Computed values

At the DFT-r2SCAN level, Zn2SnSiP4 (#82) shows a polaron effective mass mp* (holes) of 0.45 m_0.
At the r²SCAN+rVV10 level, a film of NbP(001) on BaTe3(100) (remark: this method failed a lab check: work of separation) shows a separation work of 1.69 J m⁻².